DFT results

formula; system; method; shortest bond from adsorbate Ir to surface Ir [Å]; shortest bond from adsorbate C to surface Ir [Å]; longest C-C bond length within the adsorbate [Å]; longest Ir-C bond length within the adsorbate [Å]
Ir(cyclo[C(CH2)CHCHCHCH])(cod) adsorbed on Ir(111); cod: 1,5-cyclooctadiene; rev-vdW-DF2; 2.56; 2.10; 1.54; 2.23